Computed values

Crystal & Symmetry & System & Method & δ(Sb) relative to InSb [mm/s] & Sb quadrupole coupling constant [mm/s] & V$_{zz}$(Sb) [×10²¹ V/m²] & Asymmetry parameter η of the Sb EFG tensor \\
\hline
tetragonal PdNi$_5$SbTe$_2$ & I4mm & Mössbauer signal from 121Sb nuclei & r²SCAN & 3.29 & 1.64 & -3.75 & 0.00 \\
orthorhombic Co$_2$SrSbN & Cmcm & Mössbauer signal from 121Sb nuclei & r²SCAN & 1.98 & 1.60 & -3.65 & 0.21 \\
monoclinic NpSbBr$_6$ & C2 & Mössbauer signal from 121Sb nuclei & r2SCAN+rVV10 & -9.72 & 0.36 & -0.83 & 0.39 \\
monoclinic USb$_2$O$_6$ & C2/m & Mössbauer signal from 121Sb nuclei & r2SCAN+rVV10 & -4.03 & 16.62 & -37.9 & 0.22 \\